{"formula": "TlTiSe2", "sg": "C2/c", "xc": "LAK", "largest local magnetic moment (spin contribution) [μB]": 0.880}
{"formula": "fergusonite LuNbO4", "sg": "C2/c", "case": "+4.5% biaxial strain in the (001) plane", "xc": "PBEsol", "maximum distance from Lu to its first-shell neighbors [Å]": 2.415, "out-of-plane strain normal to (001) [%]": -6.436}
{"formula": "Hf3Pt2S7Se3", "sg": "P3m1", "xc": "r2SCAN+rVV10", "remark": "doubtful: it includes the strain energy of another functional's geometry", "E_form [eV/atom]": -1.25}
{"formula": "NbMo2Pt2Al6", "sg": "Cm", "xc": "TASK", "computed VBM–CBM gap [eV]": 0.00}
{"formula": "ordered Sn0.125Ge0.125Si0.75", "sg": "P1", "xc": "PET-OMat-S (machine-learned potential)", "E − E(I-4 ordering) [meV per atom]": -1.139}
{"formula": "KLuTe2", "sg": "P63/mmc", "xc": "CAM-B3LYP+SOC", "compression modulus [GPa]": 30}
{"formula": "GeZrF6", "sg": "Cmme", "xc": "PBEsol", "median photon energy hν for optical transitions [eV]": 8.688}
{"formula": "Ba2Zn7Al", "sg": "P-4m2", "xc": "PBEsol", "cell volume per atom [Å³ per atom]": 21.2}